Computed values

With PET-OMAD-S (machine-learned potential), we obtain for Ru2PtNi (P3m1) (-0.5% biaxial strain in the (0001) plane) a total energy per atom referenced to zero strain of 1.128 meV/atom and an average in-plane stress (tensile positive) of -2.776 GPa.
Calculations on TiS2 (P-3m1) (+2.4% uniaxial strain along [1-100], other dimensions held) with DFT (LDA) (remark: without LO-TO splitting) yield a top zone-centre optical mode of 383 cm-1.
With PET-OMAD-S (machine-learned potential), we obtain for ordered Si0.5Sn0.5 (Cm, monoclinic) (ε_biax = -2% in the (100) plane) a total energy per atom referenced to zero strain of 7.372 meV/atom and an average in-plane stress (tensile positive) of -2.277 GPa.
Calculations on Li2InSn (Fm-3m) (at 2 GPa) with DFT (LDA) yield an average volume per atom of 17.5 Å^3/atom.
Calculations on Li8VO6 (R-3, rhombohedral) (ε_biax = +1.5% in the (0001) plane) with PW91 yield a magnetization M of 0.07 Bohr magnetons per atom.
With DFT-PBE, we obtain for GeSi2O6 (C2, monoclinic) an average volume per atom of 13.7 Å^3/atom.
Calculations on Ga3Sb2P5 (R3m) with DFT-PBE yield an average volume per atom of 22.3 Å^3/atom.
Calculations on Cu4In3AlO8 (C2/m) with MACE-MPA-0+D3(BJ) (machine-learned potential) yield an average volume per atom of 13.0 Å^3/atom.
Calculations on CaZnO2 (P-6m2) with rigid-ion Morse (force field) yield a lowest q = 0 optical phonon frequency ν_opt (minus sign if imaginary) of -166.8 cm-1.
With rVV10, we obtain for titanium(II) chloride (P-3m1, trigonal) a length of lattice vector a of 3.332 Å, a c of 6.213 Å, a crystallographic density Dx of 3.302 g/cm3 and an average nearest-neighbor distance of 2.496 Å. In the lab, it shows a = 3.561, c = 5.875 Å and a density of 3.15 g/cm³ (CdI2 type, high-temperature modification, powder, X-ray density).
With DFT (r2SCAN), we obtain for Re2AgAl (P4/mmm, tetragonal) a D(E) averaged from about 0.2 eV below to about 0.2 eV above EF of 0.900 states/eV per atom and an average electron speed at the Fermi level of 4.223 10⁵ m/s.
With PBE+D3(BJ), we obtain for ordered GaTe0.75Se0.25 (P-3m1, trigonal) (P-3m1 chemical order, 17% hetero-pairs) an average volume per atom of 28.6 Å^3/atom.
Calculations on ordered TaGe0.5Sn0.5 (P-6m2, hexagonal) with PET-MAD-S 1.6 (machine-learned potential) yield a lowest q = 0 optical phonon frequency ν_opt (minus sign if imaginary) of -60.86 cm-1.
With DFT-PBE, we obtain for SrIn2 (P6_3/mmc, hexagonal) ([1-100] axis strained uniaxially by -1%) a calculated band gap Eg of 0.00 eV.
Calculations on Ge2STe (Cm) (-3% biaxial strain in the (100) plane, other dimensions held) with DFT-PBE yield a calculated min. direct gap of 0.239 eV.
With r²SCAN+D3(BJ), we obtain for AlB5N4P2 (Amm2, orthorhombic) a length of lattice vector a of 5.900 Å, a b-axis lattice constant of 2.781 Å, a c of 17.37 Å, a crystallographic density Dx of 2.320 g/cm3 and an average nearest-neighbor distance of 1.560 Å.